Au3GaAl2 (P21/m), neutral Ga-on-Al antisite (8-fold site), 24-atom cell / rMS-RPBEl / density of states within about 0.4 eV of the Fermi level: 0.263 states/eV per atom
Nb$_3$HfCa$_4$N$_8$ (R$\bar{3}$m, rhombohedral), C$_{i}^{×}$, cell size N$_{atoms}$ = 32 / r2SCAN+SOC / density of states within about 0.4 eV of the Fermi level: 0.219 states/eV per atom
Fe7Al4Ge6 (Im-3m) / r2SCAN+rVV10 (remark: doubtful) / density of states within about 0.4 eV of the Fermi level: 0.413 states/eV per atom / spin polarisation near the Fermi level: -54.43 % / largest spin moment on one atom: 2.010 μB
NiMn$_3$Ta$_2$ (P6$_3$/mmc, hexagonal) / HSE06 / density of states within about 0.4 eV of the Fermi level: 0.594 states/eV per atom
MoTaS$_3$Se (Pmc2$_1$, orthorhombic) / r2SCAN+D3(BJ) / density of states within about 0.4 eV of the Fermi level: 0.420 states/eV per atom
Hf$_2$BN (Cmcm, orthorhombic), V$_{Hf}^{×}$ (5-fold site), cell size N$_{atoms}$ = 32 / MVS / density of states within about 0.4 eV of the Fermi level: 0.235 states/eV per atom
Pt$_2$NbSe$_3$Te$_3$ (Cm, monoclinic) / HSE06 / density of states within about 0.4 eV of the Fermi level: 0.335 states/eV per atom
Al$_2$InPd$_8$ (C2/m, monoclinic) / HSE06 / density of states within about 0.4 eV of the Fermi level: 0.280 states/eV per atom
Ni$_3$PdCo$_2$Fe$_6$ (P2/m, monoclinic) / WC / density of states within about 0.4 eV of the Fermi level: 0.945 states/eV per atom / spin polarisation near the Fermi level: -42.68 % / largest spin moment on one atom: 2.631 μB
PtYSi (Pnma, orthorhombic), Lu$_{Y}$, substituted fraction x = 1/8 / r2SCAN+SOC / density of states within about 0.4 eV of the Fermi level: 0.367 states/eV per atom
Rh$_6$ZrSc$_5$ (C2/m, monoclinic), Ag$_{Rh}$ (next to 6 Sc and 2 Zr), substituted fraction x = 1/18 / HSE06 / density of states within about 0.4 eV of the Fermi level: 0.397 states/eV per atom
Sr2Au3AgAl4 (C222), Cd substituting for Al (site 3 of 3), 1 in 12 / vdW-DF3-opt2 / density of states within about 0.4 eV of the Fermi level: 0.479 states/eV per atom
HfSc$_2$P$_2$ (P4/mbm, tetragonal), Te$_{P}$, substituted fraction x = 1/16 / N12-SX / density of states within about 0.4 eV of the Fermi level: 0.514 states/eV per atom
SnCuZr (P$\bar{6}$m2, hexagonal) / HSE06 / density of states within about 0.4 eV of the Fermi level: 0.315 states/eV per atom
RuLaNAs (P4/nmm, tetragonal), La$_{i}^{×}$, cell size N$_{atoms}$ = 32 / GGA-PBEsol / density of states within about 0.4 eV of the Fermi level: 0.337 states/eV per atom
NiMgSi (P4/nmm, tetragonal) / r2SCAN+rVV10 / density of states within about 0.4 eV of the Fermi level: 0.498 states/eV per atom
Ba2Sr3InGa5 (P-6m2) / vdW-DF3-opt2 / density of states within about 0.4 eV of the Fermi level: 0.592 states/eV per atom
V$_2$NbTaO$_6$ (R3, rhombohedral), Ti$_{V}$ (site 1 of 2), substituted fraction x = 1/8 / r²SCAN (remark: doubtful) / density of states within about 0.4 eV of the Fermi level: 0.261 states/eV per atom / spin polarisation near the Fermi level: -57.70 % / net spin moment of the cell: 11 μB / largest spin moment on one atom: 2.023 μB
B6C (R-3m) / PBEsol+D3 (remark: doubtful: the average over energy may be far from the value at the Fermi level itself, and can even change the other way) / density of states within about 0.4 eV of the Fermi level: 0.159 states/eV per atom
Cu$_4$TeSe$_5$ (Pmmn, orthorhombic) / r2SCAN+rVV10 / density of states within about 0.4 eV of the Fermi level: 0.575 states/eV per atom
In$_5$CuPd$_6$ (C2/m, monoclinic), Cu$_{In}^{×}$ (site 1 of 3), cell size N$_{atoms}$ = 24 / r2SCAN+D3(BJ) / density of states within about 0.4 eV of the Fermi level: 0.363 states/eV per atom
Ti$_5$Mg (P$\bar{6}$m2, hexagonal), V$_{Ti}^{×}$ (site 2 of 3), cell size N$_{atoms}$ = 24 / HSE06 / density of states within about 0.4 eV of the Fermi level: 0.735 states/eV per atom
Ti2WTa2C5 (R-3m) / HSE06 / density of states within about 0.4 eV of the Fermi level: 0.254 states/eV per atom
In$_3$SbTe$_2$ (C2/m, monoclinic), Se$_{Te}$, substituted fraction x = 1/10 / GGA-PBEsol / density of states within about 0.4 eV of the Fermi level: 0.309 states/eV per atom
Nb12InSb3 (Pmmm), neutral Nb vacancy (site 3 of 5), 32-atom cell / GGA-PBEsol (remark: doubtful: the average over energy may be far from the value at the Fermi level itself, and can even change the other way) / density of states within about 0.4 eV of the Fermi level: 0.887 states/eV per atom
Sn$_2$In$_{22}$Pd$_3$Y$_6$ (P1, triclinic), near configuration / HSE06 / density of states within about 0.4 eV of the Fermi level: 0.333 states/eV per atom
NbRh2Pt (P4/mmm) / r2SCAN+D3(BJ) / density of states within about 0.4 eV of the Fermi level: 0.550 states/eV per atom
Ti$_2$C (I4$_1$/amd, tetragonal), Cu$_{Ti}$, substituted fraction x = 1/16 / HISS / density of states within about 0.4 eV of the Fermi level: 0.423 states/eV per atom
CuNi$_6$Ge (P$\bar{6}$m2, hexagonal) / LDA / density of states within about 0.4 eV of the Fermi level: 1.310 states/eV per atom / spin polarisation near the Fermi level: -24.63 % / largest spin moment on one atom: 0.265 μB
WNbO$_4$ (I4$_1$md, tetragonal), V$_{Nb}^{×}$, cell size N$_{atoms}$ = 36 / r2SCAN+SOC / density of states within about 0.4 eV of the Fermi level: 0.304 states/eV per atom
RuCuAl3 (I4mm) / LDA / density of states within about 0.4 eV of the Fermi level: 0.323 states/eV per atom
Cu$_2$SrO$_3$ (Cmmm, orthorhombic) / r²SCAN / density of states within about 0.4 eV of the Fermi level: 0.295 states/eV per atom